Calculated properties

At the HSE level, a Si dangling bond (backed by three O) with added F near the interface of SiO2 on Si(001) under 1.5% biaxial tension (3.6 Å into the amorphous SiO2 from interface 2) (remark: one site in one model; the site was built around H, so may be tight; a lower structure may be missing; not checked against measurements) shows an Eb (>0 bound) vs. interstitial F at 5.2 Å in a-SiO2, EF = E_VBM(Si) of 4.17 eV, a F dissociation energy to an interstitial site 5.2 Å into a-SiO2, EF at the silicon midgap (positive if bound) of 3.73 eV and an E_bind(F) referenced to F interstitial 5.2 Å deep in a-SiO2, EF = EC of Si, positive for binding of 3.29 eV.